Calculated properties

[r²SCAN+rVV10] CsICl₂(11-20) with a ScSe(100) overlayer: shortest interfacial contact distance = 2.32 angstrom, dipole-induced potential shift at the interface = -1.08 eV
[r²SCAN+rVV10] SrMg₂As₂(10-11) with a HfB₂(11-20) overlayer: shortest interfacial contact distance = 2.21 angstrom, dipole-induced potential shift at the interface = 1.66 eV
[r²SCAN+rVV10] P63/mmc Tc(0001) on P21/c La2SiO5(10-1), fit 3: shortest interfacial contact distance = 2.11 angstrom, dipole-induced potential shift at the interface = 1.42 eV
[r²SCAN+rVV10] I4/mmm NbPd3(001) on I41/amd NbBO4(110): shortest interfacial contact distance = 1.98 angstrom, dipole-induced potential shift at the interface = -0.708 eV
[r²SCAN+rVV10] I4/mmm NbGa3(112) on P2/c YTaO4(001): shortest interfacial contact distance = 1.97 angstrom, dipole-induced potential shift at the interface = -0.171 eV
[r²SCAN+rVV10] I4/mcm CuAl2(101) on 6H SiC(10-10): shortest interfacial contact distance = 1.92 angstrom, dipole-induced potential shift at the interface = -0.428 eV
[r²SCAN+rVV10] NbFeSb(110) with a cubic C(110) overlayer, coincidence cell 2: shortest interfacial contact distance = 2.05 angstrom
[r²SCAN+rVV10] P6322 BaAl2O4(10-10) on Fd-3m Si(111), fit 2: shortest interfacial contact distance = 1.70 angstrom
[r²SCAN+rVV10] Fm-3m NiSi2(111) on Cmcm Ca3VN3(010): shortest interfacial contact distance = 1.80 angstrom, dipole-induced potential shift at the interface = 2.68 eV
[r²SCAN+rVV10] BaCO₃(001) with a tetragonal MoO₂(100) overlayer: shortest interfacial contact distance = 2.87 angstrom, dipole-induced potential shift at the interface = 1.86 eV
[r²SCAN+rVV10] Fm-3m Ir(111) on P-3m1 HfS2(0001): shortest interfacial contact distance = 2.33 angstrom, dipole-induced potential shift at the interface = 0.317 eV
[r²SCAN+rVV10] CaS(100) with a Bi(0001) overlayer: shortest interfacial contact distance = 3.38 angstrom, dipole-induced potential shift at the interface = 0.391 eV